{"formula": "a-Ga-Zn-O (cation ratio Ga:Zn = 1:2)", "case": "Zn atom (bonded to 4 O; 2.98 Å from the defect) at interstitial H (charge +1; as a hydroxyl; nearest metals Zn at 2.3 Å, Zn at 2.4 Å, Ga at 2.5 Å, Zn at 2.8 Å and Zn at 3.0 Å)", "xc": "LAK on r2SCAN geometries", "remark": "such values missed their lab check; a learned potential made the glass; the sign means little, as η is near 1", "⁶⁷Zn NMR quadrupolar coupling parameter C_Q [MHz]": 26.5}
{"formula": "amorphous In-Ga-Zn oxide (In:Ga:Zn = 1:3:6)", "case": "Zn atom (bonded to 4 O; to 5 O without the defect; 2.58 Å from the defect) at an O vacancy holding one H (charge +1; as H on metal; the missing O was bonded to 1 Ga and 3 Zn; nearest metals Ga at 1.7 Å, Zn at 2.0 Å, Zn at 2.1 Å, Zn at 2.6 Å and Zn at 3.4 Å)", "xc": "HSE06 on r2SCAN geometries", "remark": "such values missed their lab check; a learned potential made the glass", "⁶⁷Zn NMR quadrupolar coupling parameter C_Q [MHz]": 13.7}
{"formula": "a-Ga-Zn-O (cation ratio Ga:Zn = 1:1)", "case": "Zn atom (neighbours O at 1.88, 1.94, 2.03 and 2.12 Å; nearest metal Ga at 2.81 Å; 2.55 Å from the defect) at an O vacancy (charge +2; the missing O was bonded to 1 Ga and 2 Zn; nearest metals Zn at 2.5 Å, Zn at 2.5 Å, Ga at 2.8 Å, Ga at 3.1 Å and Ga at 3.4 Å)", "xc": "DFT (r2SCAN)", "remark": "such values missed their lab check; a learned potential made the glass; includes a lasting rearrangement of the glass", "⁶⁷Zn NMR quadrupolar coupling parameter C_Q [MHz]": 30.0, "electric-field-gradient (EFG) asymmetry η": 0.58}
{"formula": "non-crystalline In–Ga–Zn oxide with [In]:[Ga]:[Zn] = 5:1:6", "case": "Zn atom (bonded to 4 O; to 5 O without the defect; 3.68 Å from the defect) at an O vacancy (charge 0; the missing O was bonded to 4 Zn; nearest metals Zn at 1.6 Å, Zn at 1.6 Å, Zn at 1.7 Å, Zn at 2.1 Å and Ga at 3.5 Å)", "xc": "LAK on r2SCAN geometries", "remark": "such values missed their lab check; a learned potential made the glass", "⁶⁷Zn NMR quadrupolar coupling parameter C_Q [MHz]": -17.7}